First-principles data

According to r2SCAN+rVV10 on rescaled PBEsol geometries, a cobalt metal(30-31) slab (space group P6_3/mmc) (unreconstructed, terrace ending in a close pair of planes, vicinal to (10-10), second lowest-energy edge termination in PBEsol, whose least coordinated atom is Co with 6 neighbours) (remark: not checked against measurements) has a surface energy of 3.0 J/m². Experimentally, Co (Fm-3m) has a mean surface energy of 1.95 J/m² (solid-vapour, near melting point). According to RPBE on rescaled PBEsol geometries, the (701) surface of Ni (space group Fm-3m) (unreconstructed, vicinal to (100)) (remark: not checked against measurements) has a surface energy of 2.1 J/m². Measurements on Ni (Fm-3m) find a mean surface energy of 1.81 J/m² (solid at melting point). According to r2SCAN+rVV10, a free-standing HfO2 slab (parent phase: non-polar orthorhombic Pbcn, orientation: (010), cation layers: 6) (indexed on a 4.9 × 5.7 × 5.2 Å cell, with 1 H2O taken up on each face per 25 Å² cell) (remark: this method missed its lab check; it may have no barrier to the lower form; only metastable) has a surface energy (mean of both faces, relative to the crystal and free H2O at 0 K) of 0.8 J/m² and an energy change from the bare film (per H2O taken up, negative if favorable) of -1.550 eV. According to one-shot HSE06 on r2SCAN+rVV10 orbitals and geometries, a free-standing (210) film of 4 cation layers cut from brookite (Pbca) TiO2 (indexed on a 9.2 × 5.4 × 5.1 Å cell, with 4 HF taken up on each face per 73 Å² cell) (remark: not checked against measurements) has a surface energy (mean of both faces, relative to the crystal and free HF at 0 K) of -0.5 J/m² and an energy change from the bare film (per HF taken up, negative if favorable) of -1.415 eV. According to PBEsol on r2SCAN+rVV10 geometries, free-standing GeO2 in the rutile structure (P42/mnm, (101) slab, thickness = 6 cation layers) (2×1 cell, with 2 NH3 taken up on each face per 46 Å² cell) (remark: not checked against measurements) has a surface energy (mean of both faces, relative to the crystal and free NH3 at 0 K) of 0.5 J/m², an energy relative to the bulk rutile (P42/mnm) phase and free NH3 at 0 K of 113.3 meV per cation and an energy change from the bare film (per NH3 taken up, negative if favorable) of -1.644 eV. At the HSE06 on r2SCAN+rVV10 geometries level, a free-standing ZrO2 slab (parent phase: non-polar orthorhombic Pbcn, orientation: (100), cation layers: 6) (indexed on a 5.0 × 5.6 × 5.2 Å cell, with 1 × (O replaced by 2 F) on each face per 29 Å² cell) (remark: not checked against measurements; the Pbcn crystal isn't quite a minimum) shows a surface energy (mean of both faces, relative to the crystal and free HF and H2O at 0 K) of 0.4 J/m², an energy relative to the bulk monoclinic (P21/c) phase and free HF and H2O at 0 K of 238.5 meV per cation and a magnitude of the difference between its faces' vacuum levels of 0.02 eV. According to LDA on r2SCAN+rVV10 geometries, a free-standing (110) film of 2 cation layers cut from α-PbO2-type (Pbcn) SnO2 (indexed on a 4.7 × 5.7 × 5.2 Å cell, bare) (remark: not checked against measurements) has a surface energy (mean of both faces) of 1.4 J/m², an energy relative to the bulk rutile (P42/mnm) phase of 914.8 meV per cation, an energy of the crystal that it was cut from relative to the bulk rutile (P42/mnm) phase of 36.8 meV per cation and a magnitude of the difference between its faces' vacuum levels of 0.00 eV. According to RPBE on rescaled PBEsol geometries, the (3 -1 1) surface of Pt (space group Fm-3m) (unreconstructed, vicinal to (100)) (remark: not checked against measurements) has a surface energy of 1.5 J/m². At the LDA on r2SCAN+rVV10 geometries level, an isolated slab of 6 cation layers cleaved from bulk α-Ga2O3 (corundum, R-3c) along the (10-10) plane (indexed on a 5.0 × 5.0 × 13.4 Å cell, bare) (remark: not checked against measurements; it may have no barrier to the lower form; only metastable) shows a surface energy (mean of both faces) of 1.8 J/m², an energy relative to the bulk β (C2/m) phase of 633.1 meV per cation and a magnitude of the difference between its faces' vacuum levels of 0.00 eV. At the RPBE on rescaled PBEsol geometries level, a wolfram(433) slab (space group Im-3m) (unreconstructed, vicinal to (211)) (remark: not checked against measurements) shows a surface energy of 3.4 J/m². Experimentally, W (bcc, Im-3m) has a mean surface energy of 2.8 J/m². At the LDA on r2SCAN+rVV10 geometries level, an unsupported 5-cation-layer Hf0.5Zr0.5O2 (101) slab cleaved from the tetragonal P42/nmc phase (indexed on a 3.6 × 3.6 × 5.2 Å cell, Hf and Zr in alternate planes, with 5 H2O taken up on each face per 45 Å² cell) (remark: the same calculation in r2SCAN+rVV10 missed its lab check; it may have no barrier to the lower form; only metastable) shows a surface energy (mean of both faces, relative to the crystal and free H2O at 0 K) of -1.0 J/m².